Task: estimate the optB88-vdW result for AlGaInP3 (Imm2).
Answer: electron band mass 0.13 m₀

Q: What does DFT (PBE) give for the (11-20) surface plane of AlSrGeH (P3m1) (8.5 Å thin film)?
A: The electron affinity is 3.41 eV.

Task: estimate the PBE+D3(BJ) result for TaZr2HfS8 (P3m1).
Answer: volume 20.8 Å^3/atom

Q: What does r2SCAN meta-GGA give for the (110) surface of half-Heusler TiCoSb (F-43m) (6.2 Å film)?
A: The calculated E_gap is 0.15 eV.